First-principles data

Task: estimate the PBEsol on HSE06 geometries result for the complex formed by an Al substitutional on Si and a S substitutional on O (Al_Si–S_O) in alpha-quartz SiO2 (P3221) (charge +2, spin 1/2, about C1 symmetry, nucleus: Si with 3 O at 1.58 to 1.59 Å and 1 S at 2.35 Å, 2.35 Å from the atom with the most spin) (remark: the isotropic part lacks core polarization).
Answer: ²⁹Si isotropic hyperfine coupling constant 18.5 MHz and anisotropic ²⁹Si hyperfine constant b (A∥ = a + 2b) 0.57 MHz

Task: estimate the HSE06 result for the complex formed by a Cl substitutional on C and a P substitutional on C (Cl_C–P_C) in 4H-SiC (P63mc) (4H polytype, charge -1, spin 1/2, on the hexagonal site of C and the quasi-cubic site of C, about C1 symmetry, nucleus: Si with 4 C at 1.88 to 1.89 Å, 2.68 Å from the atom with the most spin) (remark: probably depends on the cell's size; rough, as it's sensitive to the k-mesh; the isotropic part lacks core polarization).
Answer: ²⁹Si isotropic hyperfine coupling constant -37.9 MHz and anisotropic ²⁹Si hyperfine constant b (A∥ = a + 2b) -1.80 MHz